Calculated properties

A substitutional Ni impurity at the Mn site (Ni_Mn) (site 1 of 2) in Mn3Co4Si (I4/mmm) (site fraction 1/12) was studied in DFT (r2SCAN), where its substitutional energy equals 0.58 eV.
CuAl4 (I4/mmm) was studied in optB88-vdW, where its DOS near EF (about ±0.4 eV) equals 0.310 states/eV per atom.
the (11-20) LaIrSbO6 surface (P312) (5.3 Å thick film) was studied in DFT (PBEsol), where its valence band maximum below the vacuum level equals 5.61 eV.
the (010) BaPdIn surface (C2/m) (9.5 Å thick film) was studied in hybrid DFT (HSE06), where its calculated energy band gap equals 0.00 eV.
Within DFT (PBEsol), Y2ScCu3 (P4/mmm) is found to have a B0 of 83 GPa.
Within DFT (r2SCAN), a neutral Sb vacancy in Ga4PAs2Sb (Pm) (32-atom cell) (remark: doubtful) is found to have a net magnetic moment of the simulation cell (spin only) of 0.500 Bohr magnetons and a maximum local spin moment of 0.107 Bohr magnetons.
Within DFT (PBEsol), a film, in (110) orientation, of IrRh4 (≈8-Å-thick layer, film plane {210} in the underlying cubic frame) is found to have a lattice parameter a of 3.788 Å, a cell length b of 8.474 Å, a mean nearest-neighbor separation of 2.594 Å and a thickness between the outermost atoms of 7.372 Å.
A substitutional Cr impurity at the Ag site (Cr_Ag) in AgAlO2 (P6_3/mmc) (site fraction 1/8) was studied in MS0 (remark: doubtful: it includes the strain energy of another functional's geometry), where its substitutional energy equals -0.57 eV.
Within PBEsol+D3(BJ), the (110) surface of SrO2 (Immm) (9.1 Å film) (remark: doubtful: it includes the strain energy of another functional's geometry) is found to have a surface energy of 0.71 J m-2.
Within DFT (PBEsol), the (001) surface of Ag8Sn (I4/mmm) (4.1 Å film) (remark: doubtful) is found to have a WF of 4.38 eV.
Within hybrid DFT (HSE06), Hf6MnZn5 (Immm) (remark: doubtful: it includes the strain energy of another functional's geometry) is found to have a ΔEf of -0.08 eV/atom.
Within r2SCAN+D3(BJ), a substitutional Pd impurity at the Ta site (Pd_Ta) (site 1 of 2) in SrTa4O11 (P6_322) (site fraction 1/8) is found to have a net magnetic moment of the simulation cell (spin only) of 1 Bohr magnetons and a maximum local spin moment of 0.260 Bohr magnetons.
Within DFT (r2SCAN), the (010) PdCo3SiGe3 surface (Cm) (5.4 Å thick film) is found to have a mean nearest-neighbor separation of 2.299 Å, a slab thickness between the outermost nuclei of 4.181 Å and a minimum nearest-neighbour distance of 2.226 Å.
Within hybrid DFT (HSE06), the (10-10) TaCo surface (P6_3/mmc) (4.3 Å thick film) (remark: doubtful: it includes the strain energy of another functional's geometry) is found to have a surface energy of 2.18 J m-2.
Within DFT (r2SCAN), the (11-20) LaPdAuAg surface (R3m) (9.2 Å thick film) is found to have a mean nearest-neighbor separation of 2.806 Å, a slab thickness between the outermost nuclei of 7.112 Å and a minimum nearest-neighbour distance of 2.676 Å.
the (100) TiPtSi2 surface (Pmn2_1) (4.0 Å thick film) was studied in r2SCAN+SOC, where its WF equals 4.64 eV.
the (11-20) MgTi2C surface (R3m) (9.2 Å thick film) was studied in DFT (r2SCAN), where its WF equals 3.32 eV.
Within DFT (r2SCAN), Sn substituting for Mo in MoAl5 (C2/c) (1 in 6) is found to have a DOS near EF (about ±0.4 eV) of 0.343 states/eV per atom.
Within DFT (r2SCAN), the (111) face-centered cubic Pd surface (13.4 Å thick film) is found to have a mean nearest-neighbor separation of 2.760 Å, a slab thickness between the outermost nuclei of 11.28 Å and a minimum nearest-neighbour distance of 2.757 Å.
Within PET-OMat-S (machine-learned potential), SrLaCoH6 (F-43m) is found to have a ΔEf of -0.50 eV/atom.
Within MACE-MPA-0 (machine-learned potential), Ba3SrSb4O14 (Amm2) is found to have a volume of 15.6 A^3/atom.
Within vdW-DF3-opt2, a freestanding sheet of Pd3V2S8 is found to have a conduction band minimum below the vacuum level of 5.25 eV.
the (100) CdZn4O5 surface (I-4) (14.7 Å thick film) was studied in optPBE-vdW, where its valence band maximum below the vacuum level equals 6.08 eV.
Y3Sc2 (C2/c) was studied in DFT (PBEsol), where its lowest Γ-point phonon frequency excluding acoustic modes (imaginary reported as negative) equals 67.05 cm-1.
CaPd4Sn2 (I4/mcm) was studied in GAM, where its DOS near EF (about ±0.4 eV) equals 0.398 states/eV per atom.
Within DFT (PBEsol), a substitutional S impurity at the Se site (S_Se) in YSeO3F (P2_1/c) (site fraction 1/4) is found to have a substitutional energy of -1.02 eV.
Within r2SCAN+rVV10, ZrNi2Si2 (I4/mmm) is found to have a DOS near EF (about ±0.4 eV) of 0.581 states/eV per atom.
the (110) Y2AuP2O surface (C2/m) (7.7 Å thick film) was studied in hybrid DFT (HSE06), where its calculated energy band gap equals 0.64 eV.
Within DFT (r2SCAN), the (100) SrMgPdSi2 surface (I-4m2) (8.5 Å thick film) is found to have a surface energy of 1.09 J m-2.
the (110) BaPdS2 surface (Cmcm) (5.7 Å thick film) was studied in hybrid DFT (HSE06), where its calculated direct band gap equals 1.974 eV.
I substituting for Te in Sc10Sb3Te3 (P-62m) (1 in 6) was studied in DFT (r2SCAN), where its substitutional energy equals 1.59 eV.
Within r2SCAN+SOC, LaRuSi2 (P2_1/m) (remark: doubtful: it includes the strain energy of another functional's geometry) is found to have a ΔEf of -0.88 eV/atom.